First-principles data

C (carbon) (Fd-3m, No. 227), Nb on a lattice site (Nb_C), spin magnetic moments of 0 and 1 μB in charge states +1 and 0, respectively; HISS (remark: other motions may carry the capture; such barriers missed their lab check, and real ones can be far lower); Marcus electron-capture barrier, q = +1: 2.32 eV; non-radiative hole-capture barrier by Marcus theory, starting from charge state 0: 1.54 eV
cubic scandia, F incorporated on the O sublattice (F_O), spin magnetic moments of 1 and 0 μB in charge states 0 and -1, respectively; r2SCAN meta-GGA (remark: one charge would lose its carrier to a band; from an extrapolated curve; such barriers missed their lab check, and real ones can be far lower); Marcus electron-capture barrier, q = 0: 0.25 eV
monoclinic hafnia, interstitial H adjacent to Nb incorporated on the Hf sublattice (H_i–Nb_Hf), spin magnetic moments of 0 and 1 μB in charge states +2 and +1, respectively, metastable in charge state +1; DD-r2SCAN (remark: the pair isn't bound at some charges; such barriers missed their lab check, and real ones can be far lower); Marcus electron-capture barrier, q = +2: 0.74 eV
ordered Hf0.5Zr0.5O2 (Pc, No. 7), Al incorporated on the Zr sublattice (Al_Zr), spin magnetic moments of 1 and 0 μB in charge states 0 and -1, respectively; DD-r2SCAN (remark: the same atoms are lower as another defect; the host also self-traps holes; such barriers missed their lab check, and real ones can be far lower); non-radiative hole-capture barrier by Marcus theory, starting from charge state -1: 0.00 eV
hexagonal lanthana (P-3m1, No. 164), O self-interstitial (O_i), spin magnetic moments of 0 and 1 μB in charge states 0 and -1, respectively, metastable in charge state 0; DD-r2SCAN (remark: a lower electronic state was found; one charge is never the lowest (negative U); one vibration describes it poorly; the host also self-traps holes; from an extrapolated curve; such barriers missed their lab check, and real ones can be far lower); non-radiative hole-capture barrier by Marcus theory, starting from charge state -1: 0.11 eV
corundum (aluminum oxide), Li incorporated on the Al sublattice (Li_Al), spin magnetic moments of 1 and 0 μB in charge states -1 and -2, respectively; HISS (remark: the carrier changes its orbital on the way; such barriers missed their lab check, and real ones can be far lower); non-radiative hole-capture barrier by Marcus theory, starting from charge state -2: 0.02 eV
m-zirconium dioxide, Cd incorporated on the Zr sublattice (Cd_Zr), spin magnetic moments of 1 and 0 μB in charge states +1 and 0, respectively; HISS (remark: the same atoms are lower as another defect; the carrier changes its orbital on the way; such barriers missed their lab check, and real ones can be far lower); Marcus electron-capture barrier, q = +1: 2.19 eV
diamond cubic silicon (Fd-3m, No. 227), interstitial O adjacent to S on a lattice site (O_i–S_Si), spin magnetic moments of 0 and 1 μB in charge states +2 and +1, respectively; DD-r2SCAN (remark: other motions may carry the capture; the carrier moves to other atoms on the way, and a lower barrier may exist; such barriers missed their lab check, and real ones can be far lower); Marcus electron-capture barrier, q = +2: 0.41 eV